First-principles data

Q: What does r2SCAN give for ScPd$_{2}$Ga$_{2}$ intermetallic (#164)?
A: The formation energy is -0.74 eV/atom.

Q: What does r2SCAN give for Sr$_{5}$MgSe$_{5}$S (#8)?
A: The formation energy is -2.19 eV/atom.

Q: What does TM give for ordered Hf$_{0.5}$Zr$_{0.5}$TiN (#6)?
A: The formation energy is -1.32 eV/atom.

Task: estimate the optB86b-vdW result for lanthanum nickel silicide (LaNiSi$_{2}$) (#166).
Answer: formation energy -0.78 eV/atom

Task: estimate the PBEsol result for MgSi5 (P-6m2).
Answer: formation energy 0.34 eV/atom

Q: What does SCAN+rVV10 give for zirconium tantalum carbide (ZrTa$_{2}$C) (#194) (remark: doubtful: it includes the strain energy of another functional's geometry)?
A: The formation energy is -0.33 eV/atom.

Q: What does MS2 give for Cu$_{2}$HgSiS$_{4}$ (#121) (remark: doubtful: it includes the strain energy of another functional's geometry)?
A: The formation energy is -0.36 eV/atom.

Q: What does HSE06 give for YZr$_{3}$Al$_{8}$ intermetallic (#156)?
A: The formation energy is -0.59 eV/atom.

Q: What does r2SCAN+SOC give for Ca$_{2}$La$_{2}$Zn intermetallic (#63)?
A: The formation energy is -0.07 eV/atom.

Q: What does r2SCAN give for strontium hafnium antimonide (SrHfSb) (#139)?
A: The formation energy is -0.70 eV/atom.

Q: What does rVV10 give for TlAlSSe (#6)?
A: The formation energy is -0.48 eV/atom.

Q: What does PET-OMAD-S (machine-learned potential) give for Cu$_{2}$SnS$_{2}$Se (#44)?
A: The formation energy is -0.34 eV/atom.

Task: estimate the r2SCAN result for thallium gallium aluminum phosphide (TlGa$_{4}$AlP$_{6}$) (#156).
Answer: formation energy -0.42 eV/atom

Task: estimate the LAK result for D019 TiAl$_{3}$ (remark: doubtful: it includes the strain energy of another functional's geometry).
Answer: formation energy -0.35 eV/atom
Experiment gives TiAl3 (I4/mmm) a formation enthalpy of -145.2 kJ/mol (from fcc Al and alpha-Ti).

Q: What does r2SCAN give for GaAl$_{2}$As$_{2}$Sb (#156)?
A: The formation energy is -0.42 eV/atom.

Q: What does PBEsol give for HfPtAuCu (I-4m2)?
A: The formation energy is -0.58 eV/atom.

Task: estimate the rMS-RPBEl result for NbRuNiAl (F-43m).
Answer: formation energy -0.47 eV/atom

Q: What does LDA give for PdPtH6 (R-3) (remark: doubtful: it includes the strain energy of another functional's geometry)?
A: The formation energy is -0.06 eV/atom.

Task: estimate the r2SCAN result for KAg$_{2}$PO$_{4}$ (#121).
Answer: formation energy -1.63 eV/atom

Task: estimate the r2SCAN result for ordered TiVGe$_{0.5}$Si$_{0.5}$ (#99).
Answer: formation energy -0.68 eV/atom

Q: What does LDA give for Mg3SOSe (Cc, #9) (remark: doubtful: it includes the strain energy of another functional's geometry)?
A: The formation energy is -1.78 eV/atom.

Task: estimate the PET-OMAD-S (machine-learned potential) result for ordered Ba$_{0.5}$Sr$_{0.5}$Ag$_{2}$S$_{2}$ (#12).
Answer: formation energy -0.90 eV/atom

Q: What does LDA give for barium magnesium copper arsenide (Ba$_{3}$Mg$_{2}$Cu$_{2}$As$_{4}$) (#164) (remark: doubtful: it includes the strain energy of another functional's geometry)?
A: The formation energy is -0.84 eV/atom.

Q: What does r2SCAN give for Hg3SbI3 (Pm)?
A: The formation energy is -0.36 eV/atom.

Q: What does HSE06 give for RhNiCu$_{6}$ intermetallic (#123) (remark: doubtful: it includes the strain energy of another functional's geometry)?
A: The formation energy is 0.06 eV/atom.

Q: What does PBEsol give for Ti$_{3}$PdAg$_{2}$ intermetallic (#123)?
A: The formation energy is -0.15 eV/atom.

Task: estimate the LDA result for VPd3Cu2 (P4/mmm).
Answer: formation energy -0.17 eV/atom

Q: What does r2SCAN+SOC give for VW (Fd-3m)?
A: The formation energy is -0.07 eV/atom.

Task: estimate the HSE06 result for ordered Hg$_{0.8}$Cd$_{0.2}$S (#119) (remark: doubtful: it includes the strain energy of another functional's geometry).
Answer: formation energy -0.32 eV/atom

Task: estimate the r2SCAN+D3(BJ)-ATM result for Sr$_{2}$Zn$_{2}$Sb$_{2}$O (#194).
Answer: formation energy -1.32 eV/atom

Task: estimate the HSE06+D3(BJ) result for InAl2S3 (C2/m).
Answer: formation energy -0.89 eV/atom

Q: What does rVV10 give for Sn$_{2}$TiSe$_{4}$Te$_{2}$ (#12) (remark: doubtful: it relaxed to a cell whose proportions differ from the given one's by over 8%)?
A: The formation energy is -0.47 eV/atom.